First-principles data

Q: What does HSE06 give for Ga on Si's site near the interface of SiO2 on the polar faces of Al0.25Ga0.75N (1.8 Å into the amorphous SiO2 from interface 1, the metal face, (0001), of Al0.25Ga0.75N against SiO2, at a site bonded to 4 O) (remark: one site in one model; this method missed its lab check)?
A: The isotropic O-17 hyperfine coupling of the atom with the most spin (charge state 0) is -45.0 MHz.

Task: estimate the HSE06 result for a Ga dangling bond (backed by three N) with added O near the interface of Al2SiO5 on GaN(0001) (0.8 Å into the GaN from interface 1, the Ga face, (0001), of GaN against Al2SiO5) (remark: one site in one model; the passivant also bonds to other atoms; this method missed its lab check).
Answer: isotropic O-17 hyperfine coupling of the atom with the most spin (charge state 0) -84.5 MHz

Task: estimate the HSE06 result for interstitial O near the interface of amorphous HfO2 on amorphous In2O3 (6.9 Å into the amorphous In2O3 from interface 1, bonded to 2 O at charge +2, bonded to 4 In at charge -2) (remark: one site in one model; its depth differs with its charge; this method missed its lab check).
Answer: isotropic O-17 hyperfine coupling of the atom with the most spin (charge state +1) -55.8 MHz